(101) face of alpha-cristobalite SiO2 with 2.4 O-bound trimethylsilyl groups and 2.4 OH groups per square nanometre, C atom (in CH2O2; bonded to H and 2 O, and to C of the surface) of reacted HCOOH (turned into C2H5O2 (with CH3 from the slab, on Si)), surface concentration Γ = 0.61 nm⁻² by r2SCAN ΔSCF on r2SCAN+rVV10 geometries (remark: not checked against measurements; one of several forms of this termination; other products may be lower) → C 1s core-electron binding energy shift (ΔCEBE) from C attached to H and 2 O in gaseous HCOOH -2.81 eV, initial-state part of the C 1s shift (relative to C bonded to H and 2 O in gaseous HCOOH) -1.01 eV, final-state (screening) part of the C 1s shift (relative to C bonded to H and 2 O in gaseous HCOOH) -1.80 eV
Ru(0001)-p(2×2)-O (θ = 1/4, hcp sites), C atom (bonded to 3 H and C; one of 3 alike) of intact adsorbed (2,4-dimethylpentadienyl)(ethylcyclopentadienyl)ruthenium, surface concentration Γ = 0.99 nm⁻² by RPBE ΔSCF on r2SCAN+rVV10 geometries (remark: not checked against measurements; the hole is probably overscreened in this small cell) → core-level C 1s binding-energy shift (relative to C bonded to 3 H and C in gaseous Ru(EtCp)(dmpd), 1.51 Å from its heavy neighbour, after adding the adsorbate-free surface's work function) -0.27 eV
amorphous HfO2 with 6.7 OH per nm², C atom (bonded to 3 H and N; one of 8 alike) of intact adsorbed Hf(NMe2)4, coverage 0.84 per nm² by HSE06 ΔSCF on r2SCAN+rVV10 geometries (remark: not checked against measurements; one small patch, and a learned potential made the glass; at best metastable, as a reacted form is lower; a bond of the surface opens) → C 1s core-electron binding energy shift (ΔCEBE) relative to C coordinated by 3 H and one N in the free TDMAH molecule -0.65 eV
alpha-aluminum oxide, C_O-H_i, charge -1, atom: C with 1 H at 1.08 Å and 4 Al at 1.88 to 1.97 Å, part of the defect by r2SCAN ΔSCF (remark: such values missed their lab check; less sure, as charge may have moved towards the hole) → C 1s XPS chemical shift vs. C on the Al site (q = +1) -11.96 eV, C 1s XPS shift due to final-state effects (referenced to carbon substituting for aluminum in the +1 charge state) -0.30 eV
clean Mo(110) surface, C atom (bonded to H, O and C, and to 2 Mo of the surface) of intact adsorbed butanal, surface concentration Γ = 0.89 nm⁻² by PBEsol ΔSCF on r2SCAN+rVV10 geometries (remark: not checked against measurements) → core-level C 1s binding-energy shift (relative to C bonded to H, O and C in gaseous butanal, after adding the adsorbate-free surface's work function) -3.21 eV
(OH + H)/Si(100)-(2×1) (one pair per dimer, all OH on one side of the row), C atom (in C6H16HfN2; bonded to 3 H and N; one of 2 alike) of the adsorbed product of the step O-H* + O-Hf(NEtMe)3* → (O)2Hf(NEtMe)2* + HNEtMe (earlier: Hf(NEtMe)4 binds at O-H and loses NEtMe as HNEtMe), surface concentration Γ = 0.85 nm⁻² by HSE06 ΔSCF on r2SCAN+rVV10 geometries (remark: not checked against measurements; the product may have lower forms) → C 1s binding energy shift vs. C bound to 3 H and N in gaseous TEMAH -0.41 eV